DFT results

Task: estimate the r2SCAN meta-GGA result for Na4Rh3IrSe8 in R-3m.
Answer: energy of formation -0.8 eV per atom

Task: estimate the r2SCAN meta-GGA result for Cu2Pt3Fe in No. 65.
Answer: energy of formation -0.3 eV per atom

Task: estimate the r2SCAN+rVV10 result for Pa2Pb2Se7 in No. 44.
Answer: energy of formation -1.2 eV per atom

Task: estimate the r2SCAN meta-GGA result for RuMnHf2 in No. 123.
Answer: energy of formation -0.4 eV per atom

Task: estimate the r2SCAN meta-GGA result for NpInO4 in No. 65.
Answer: energy of formation -2.7 eV per atom

Task: estimate the r2SCAN+rVV10 result for PuInTl2S4 in No. 10.
Answer: energy of formation -1.1 eV per atom

Q: What does r2SCAN meta-GGA give for Rh5MoSc2B2 in No. 127?
A: The energy of formation is -0.7 eV per atom.

Q: What does r2SCAN meta-GGA give for IrRuNb6 in No. 200?
A: The energy of formation is -0.4 eV per atom.

Q: What does r2SCAN meta-GGA give for SnZnAg2Cl6 in No. 146?
A: The energy of formation is -1.0 eV per atom.

Q: What does r2SCAN+U+rVV10 give for CrK4Cl6 in No. 128?
A: The energy of formation is -2.0 eV per atom.

Task: estimate the r2SCAN+rVV10 result for Cs3CdNO3I4 in No. 62.
Answer: energy of formation -1.3 eV per atom

Q: What does r2SCAN meta-GGA give for BeBaP2O7 in No. 2?
A: The energy of formation is -2.8 eV per atom.

Q: What does r2SCAN meta-GGA give for PtRh2 in No. 71?
A: The energy of formation is 0.0 eV per atom.

Task: estimate the r2SCAN+rVV10 result for SnSr2Se3 in No. 164.
Answer: energy of formation -1.7 eV per atom

Q: What does r2SCAN+rVV10 give for PdTlKBr6 in No. 5?
A: The energy of formation is -0.8 eV per atom.

Q: What does r2SCAN meta-GGA give for KCmMo2O8 in I-4?
A: The energy of formation is -2.6 eV per atom.

Q: What does r2SCAN+rVV10 give for C8H15AlN4O8P2 in P-1?
A: The energy of formation is -0.9 eV per atom.

Task: estimate the r2SCAN meta-GGA result for PdYLaSe3 in No. 11.
Answer: energy of formation -1.9 eV per atom

Q: What does r2SCAN meta-GGA give for Ag4Pt4Pd in No. 139?
A: The energy of formation is 0.0 eV per atom.

Task: estimate the r2SCAN+rVV10 result for K2MnZr2Te6 in C2/m.
Answer: energy of formation -1.0 eV per atom

Q: What does r2SCAN meta-GGA give for GaAu14Sb in No. 38?
A: The energy of formation is 0.0 eV per atom.

Q: What does r2SCAN meta-GGA give for Pb3Pt2NiYbLa2 in No. 38?
A: The energy of formation is -0.8 eV per atom.

Q: What does r2SCAN meta-GGA give for SnCuAg2 in No. 123?
A: The energy of formation is 0.1 eV per atom.

Task: estimate the r2SCAN meta-GGA result for Ni6MnCr in No. 123.
Answer: energy of formation -0.1 eV per atom

Q: What does r2SCAN meta-GGA give for RuSeS in No. 198?
A: The energy of formation is -0.6 eV per atom.

Task: estimate the r2SCAN meta-GGA result for Al2ZnMg8 in No. 71.
Answer: energy of formation 0.0 eV per atom

Q: What does r2SCAN+rVV10 give for AgLaCaTe3 in No. 11?
A: The energy of formation is -1.4 eV per atom.

Task: estimate the r2SCAN+rVV10 result for Ba8Sb3PI4 in R-3m.
Answer: energy of formation -1.7 eV per atom

Q: What does r2SCAN meta-GGA give for GaZnPdIr in No. 99?
A: The energy of formation is -0.5 eV per atom.

Q: What does r2SCAN+rVV10 give for InCsO in No. 64?
A: The energy of formation is -1.3 eV per atom.

Task: estimate the r2SCAN+U result for CrZnF5 in No. 14.
Answer: energy of formation -2.8 eV per atom

Q: What does r2SCAN meta-GGA give for Au2Th3Si4 in No. 12?
A: The energy of formation is -0.8 eV per atom.